otherwise H-covered Ge(001)-2×1, reaction Cl* + H* → HCl(g) (recombinative desorption) at the two atoms of one dimer (Ge-Cl and Si-H), 2.56 nm² cell; HSE06-D3(BJ)//r²SCAN+rVV10 (remark: r2SCAN+rVV10 missed its lab check on barriers; the saddle may be that of another motion); activation barrier 2.26 eV; reverse barrier (from the adsorbed products) 0.02 eV; overall barrier (largest rise from any state to a later one, desorption included) 2.41 eV
amorphous SiO2 with 4.1 OH per nm², reaction O-H* + Ru(acac)2(CO)2 → O-Ru(acac)(CO)2* + Hacac (Ru(acac)2(CO)2 = bis(acetylacetonato)dicarbonylruthenium) at a full inhibitor layer of acetic acid (bound by AcOH + OH* → C2H3O2* + H2O; 3.4 per nm²), 1.45 nm² cell; ωB97M-V//r²SCAN+rVV10 (remark: not checked against measurements; crowded by its periodic images; from a constrained structure, not a true saddle; one patch of a glass that a learned potential made; other bonds change too; the slab has a lower form); activation barrier (from the adsorbed state) 2.25 eV
Cl/Si(001)-(2×1), reaction H(g) + Cl* → HCl(g) (abstraction by a radical) at a surface Si atom, surface cell area 2.36 nm²; HSE06-D3(BJ)//r²SCAN+rVV10 with a ωB97M-V cluster correction (remark: r2SCAN+rVV10 missed its lab check on barriers); activation barrier (from the adsorbed state) 0.52 eV; transition-state energy (relative to the separated reactants) 0.53 eV; reverse barrier (from the adsorbed products) 1.01 eV; overall barrier (largest rise from any state to a later one, desorption included) 0.53 eV
bare NiSi(010) slab (Miller indices referred to the Pnma cell with b shortest), etch step CHF3(g) → CHF2 (on 1 Si) + F (on 1 Si) (CHF3 breaking its C-F bond), surface unit cell of 1.13 nm²; RPBE//r²SCAN+rVV10 (remark: not checked against measurements; a structure isn't fully relaxed; the surface is metastable, as it has a lower form); activation barrier (from the adsorbed state) 0.99 eV; transition-state energy (relative to the separated reactants) 1.15 eV; reverse barrier 2.76 eV; overall barrier (largest rise from any state to a later one) 1.15 eV
H-terminated 4H-SiC(0001) with bilayer steps, reaction H(g) + H* → H2(g) (abstraction by a radical) at a surface C atom at a step's edge, surface cell area 2.62 nm²; r²SCAN+rVV10 (remark: this method missed its lab check on barriers); activation barrier (from the adsorbed state) 0.20 eV; transition-state energy (relative to the separated reactants) 0.11 eV; reverse barrier (from the adsorbed products) 0.41 eV; overall barrier (largest rise from any state to a later one, desorption included) 0.20 eV
amorphous Si3N4 with 4.3 NH2 and 4.3 NH per nm², reaction NH2* + HCOOH → O2CH* + NH3, 1.16 nm² cell; optB88-vdW//r²SCAN+rVV10 (remark: r2SCAN+rVV10 missed its lab check on barriers; its edge-sharing tetrahedra may be unusually reactive; one patch of a glass that a learned potential made; the slab has a lower form); activation barrier (from the adsorbed state) 0.86 eV; transition-state energy (relative to the separated reactants) -0.16 eV
bare Cu(111), reaction HfCp2Me2 → Hf(C5H5)Me2* + C5H5* (HfCp2Me2 = bis(cyclopentadienyl)dimethylhafnium), 0.88 nm² cell; r²SCAN+rVV10 (remark: this method missed its lab check on barriers; crowded by its periodic images); activation barrier (from the adsorbed state) 1.16 eV; transition-state energy (relative to the separated reactants) 0.23 eV
AlN(0001) with 75% of the surface Al atoms bearing NH2 and 25% bearing NH3, reaction N-H* + MoO2Br2 → N-MoOBr2(OH)*, 1.00 nm² surface unit cell; r²SCAN+rVV10 (remark: this method missed its lab check on barriers; a lower path may exist; a proton moves first, over the path's highest saddle; includes a surface proton's move; other bonds change too; the polar slab has an unscreened field); activation barrier (from the adsorbed state) 0.17 eV
Ru (0001), bare, reaction RuCp2 → C10H9Ru* + H* (by C-H scission; RuCp2 = bis(cyclopentadienyl)ruthenium), 1.01 nm² surface unit cell; optB88-vdW//r²SCAN+rVV10 (remark: r2SCAN+rVV10 missed its lab check on barriers; a higher saddle may lie on the way; crowded by its periodic images; the adsorbed molecule has a nearly broken bond); activation barrier (from the adsorbed state) 0.65 eV
adsorbate-free Si(001)-(2×1) strained biaxially by +1.5% in the surface plane, reaction Al (adatom) + Si (top layer) → Al (top layer) + Si (adatom) (an adatom's exchange into the top layer), surface cell area 2.44 nm²; r²SCAN+rVV10 (remark: not checked against measurements; a bare dimer is flat rather than buckled in some state; a higher saddle may lie on the way; its electronic state is in doubt; on this stretched face a flat dimer may be lower); activation barrier 1.15 eV; reverse barrier 0.88 eV
bare TiN(100) slab, reaction Mo(MeCp)(CO)2(NO) → Mo(MeCp)(CO)2* + NO* (Mo(MeCp)(CO)2(NO) = dicarbonyl(methylcyclopentadienyl)(nitrosyl)molybdenum), 1.16 nm² surface unit cell; optB88-vdW//r²SCAN+rVV10 (remark: r2SCAN+rVV10 missed its lab check on barriers; a structure isn't fully relaxed); activation barrier (from the adsorbed state) 1.63 eV; transition-state energy (relative to the separated reactants) -0.95 eV
amorphous HfO2 with 6.7 OH/nm², reaction HfCp2Me2 → Hf(C5H5)2Me* + Me* (HfCp2Me2 = bis(cyclopentadienyl)dimethylhafnium), 1.19 nm² surface unit cell; optB88-vdW//r²SCAN+rVV10 (remark: r2SCAN+rVV10 missed its lab check on barriers; a lower path may exist; one patch of a glass that a learned potential made); activation barrier (from the adsorbed state) 1.42 eV; transition-state energy (relative to the separated reactants) 0.09 eV
hydroxylated monoclinic ZrO2(-111) with 4.5×10¹⁴ cm⁻² bridging OH groups, reaction OH* + CF3COOH → O2CCF3* + H2O (surface group's replacement), surface cell area 1.33 nm²; RPBE//r²SCAN+rVV10 (remark: not checked against measurements; a barrierless path may exist; a higher saddle may lie on the way; a lower path may exist; the product isn't quite the equation's; the saddle covers only a later part of the step); activation barrier (from the start of the path) 0.25 eV; transition-state energy (relative to the separated reactants) -0.54 eV; reverse barrier (from the adsorbed products) 0.33 eV; overall barrier (largest rise from any state to a later one, desorption included) 0.38 eV
Mo (110), bare, reaction SiMe3(NHSiMe3) → SiMe3* + NHSiMe3* (SiMe3(NHSiMe3) = hexamethyldisilazane), 1.12 nm² surface unit cell; rev-vdW-DF2//r²SCAN+rVV10 (remark: r2SCAN+rVV10 missed its lab check on barriers; from a constrained structure, not a true saddle); activation barrier (from the adsorbed state) 0.07 eV; transition-state energy (relative to the separated reactants) -0.79 eV
bare Ta(110), reaction aniline → NHPh* + H* (by N-H scission), 1.23 nm² cell; r²SCAN+rVV10 (remark: this method missed its lab check on barriers); activation barrier (from the adsorbed state) 0.80 eV; transition-state energy (relative to the separated reactants) -3.11 eV
W(110) at a terrace loading of 8.0 F/nm², etch step *WF3 + *F → WF4(g) (the W is an adatom, and takes F from the terrace), surface unit cell of 1.13 nm²; r²SCAN+rVV10 (remark: not checked against measurements; a higher saddle may lie on the way); activation barrier 1.00 eV; reverse barrier (from the adsorbed products) 0.85 eV
clean Si0.75Ge0.25(001)-(2×1) at the in-plane lattice constant of Si (−1.0% strain), reaction B (adatom) + Si (top layer) → B (top layer) + Si (adatom) (an adatom's exchange into the top layer), surface cell area 2.36 nm²; rev-vdW-DF2//r²SCAN+rVV10 (remark: not checked against measurements; one random arrangement of the alloy); activation barrier 0.86 eV; reverse barrier 1.30 eV